{"compound": "MnCu4In", "space_group": "P6_3mc", "system": "(10-10) face, 8.4 Å thick", "method": "HSE06", "remark": "doubtful: it includes the strain energy of another functional's geometry", "surface energy [J/m²]": 1.30}
{"compound": "MoRu6", "space_group": "C2/m", "system": "(100) surface, 8.4 Å film", "method": "optB86b-vdW", "remark": "doubtful: it includes the strain energy of another functional's geometry", "surface energy [J/m²]": 3.39}
{"compound": "CaPtAl", "space_group": "P4/nmm", "system": "(100) surface, 4.2 Å film", "method": "PBEsol", "surface energy [J/m²]": 1.04}
{"compound": "Ba2CaCu2ZnO6", "space_group": "P4/mmm", "system": "(1 0 1) face, 7.3 Å thick", "method": "r2SCAN", "surface energy [J/m²]": 0.73}
{"compound": "SrMg2CrN4", "space_group": "Pmn21", "system": "(010) surface, 11.2 Å film", "method": "MS-PBEl", "remark": "doubtful: it includes the strain energy of another functional's geometry", "surface energy [J/m²]": 1.05}
{"compound": "IrPdCuGa", "space_group": "F-43m", "system": "(1 1 0) face, 10.6 Å thick", "method": "PBEsol", "surface energy [J/m²]": 1.87}
{"compound": "Ta5WMo6", "space_group": "Immm", "system": "(0 0 1) face, 6.8 Å thick", "method": "r2SCAN", "surface energy [J/m²]": 3.08}
{"compound": "Ti3WRu2", "space_group": "P4/mmm", "system": "(1 1 0) face, 6.5 Å thick", "method": "r2SCAN", "surface energy [J/m²]": 2.87}